amorphous SiO<sub>2</sub> with 4.1 OH/nm², reaction OH* + CF3COOH → O2CCF3* + H2O, 1.45 nm² cell, gas at 10 Pa | transition-state theory on rev-vdW-DF2//r²SCAN+rVV10 (remark: this method missed its lab check on sticking probabilities; one patch of a glass that a learned potential made; the slab has a lower form) | Arrhenius activation energy of the reaction from the adsorbed state at 250 °C: 1.04 eV | log10(k/s⁻¹) from the adsorbed state at 250 °C: 1.5 | log k<sub>b</sub> (base 10, backward reaction, s⁻¹) at 250 °C: 5.1 | log10 of the reaction probability per impingement at T = 250 °C: -8.4
amorphous Al2O3 with 7.2 OH per nm², reaction [C2H5S2]* + MoO2Cl2 → Cl* + [C2H5S2]MoO2Cl at a full inhibitor layer of 1,2-ethanedithiol (bound by ethanedithiol + OH* → C2H5S2* + H2O; 2.7 per nm²), less one molecule per cell,, 1.11 nm² cell, gas at 10 Pa | transition-state theory on HSE06-D3(BJ)//r²SCAN+rVV10 (remark: not checked against measurements; one patch of a glass that a learned potential made; the slab has a lower form; with estimated vibrations) | Arrhenius activation energy of the reaction from the adsorbed state at 400 °C: 0.81 eV | log10(k/s⁻¹) from the adsorbed state at 400 °C: 7.3 | log k<sub>b</sub> (base 10, backward reaction, s⁻¹) at 400 °C: 8.0 | activation energy from the local Arrhenius slope for gaseous product desorption at 400 °C: 1.27 eV | log10(k<sub>des</sub>/s⁻¹) of the gaseous product at 400 °C: 10.7 | log10 of the reaction probability per impingement at T = 400 °C: -0.1
bare Ru(0001), reaction Hf(OtBu)4 → C16H35HfO4* + H* (by C-H scission; Hf(OtBu)4 = tetrakis(tert-butoxo)hafnium) at a full inhibitor layer of acetic acid (bound by AcOH → C2H3O2* + ½ H2; 7.6 per nm²), 1.57 nm² cell, gas at 10 Pa | transition-state theory on rev-vdW-DF2//r²SCAN+rVV10 (remark: not checked against measurements; from a constrained structure, not a true saddle; the inhibitors move aside, over an unknown barrier; with estimated vibrations) | Arrhenius activation energy of the reaction from the adsorbed state at 250 °C: 4.71 eV | log10(k/s⁻¹) from the adsorbed state at 250 °C: -34.1 | log10 of the reaction probability per impingement at T = 250 °C: -49.9
amorphous Si<sub>3</sub>N<sub>4</sub> with surface densities of 4.3 NH<sub>2</sub> and 4.3 NH per nm², reaction N-H* + Zr(NMe2)4 → N-Zr(NMe2)3* + HNMe2 (Zr(NMe2)4 = tetrakis(dimethylamido)zirconium), 1.16 nm² cell, gas at 10 Pa | transition-state theory on optB88-vdW//r²SCAN+rVV10 (remark: r2SCAN+rVV10 missed its lab check on sticking probabilities; crowded by its periodic images; its edge-sharing tetrahedra may be unusually reactive; one patch of a glass that a learned potential made; the slab has a lower form) | Arrhenius activation energy of the reaction from the adsorbed state at 250 °C: 0.30 eV | log10(k/s⁻¹) from the adsorbed state at 250 °C: 7.6 | log10 of the reaction probability per impingement at T = 250 °C: -1.5
amorphous HfO<sub>2</sub> with 6.7 OH/nm², reaction O-H* + HfCp(NMe2)3 → O-Hf(C5H5)(NMe2)2* + HNMe2 (HfCp(NMe2)3 = (cyclopentadienyl)tris(dimethylamido)hafnium) at a full inhibitor layer of butylphosphonic acid (bound by BuPO3H2 + OH* → PC4H10O3* + H2O; 3.3 per nm²), less one molecule per cell,, 1.19 nm² cell, gas at 10 Pa | transition-state theory on HSE06-D3(BJ)//r²SCAN+rVV10 (remark: not checked against measurements; from a constrained structure, not a true saddle; one patch of a glass that a learned potential made; with estimated vibrations) | Arrhenius activation energy of the reaction from the adsorbed state at 250 °C: 0.15 eV | log10(k/s⁻¹) from the adsorbed state at 250 °C: 6.6 | log10 of the reaction probability per impingement at T = 250 °C: -1.2
bare W(110), reaction [C4H7O]* + Mo(NtBu)2(NMe2)2 → NMe2* + [C4H7O]Mo(NtBu)2(NMe2)* (Mo(NtBu)2(NMe2)2 = bis(tert-butylimido)bis(dimethylamido)molybdenum) at a full inhibitor layer of butanal (bound by butanal → C4H7O* + ½ H2; 4.0 per nm²), 1.48 nm² cell, gas at 10 Pa | transition-state theory on rev-vdW-DF2//r²SCAN+rVV10 (remark: not checked against measurements; a higher saddle may lie on the way; the top may be a constrained point on the way into the layer; with estimated vibrations) | Arrhenius activation energy of the reaction from the adsorbed state at 250 °C: 3.75 eV | log10(k/s⁻¹) from the adsorbed state at 250 °C: -26.9 | log k<sub>b</sub> (base 10, backward reaction, s⁻¹) at 250 °C: -1.8 | log10 of the forward turnover frequency in s⁻¹ at 250 °C, neglecting the reverse reaction: -38.2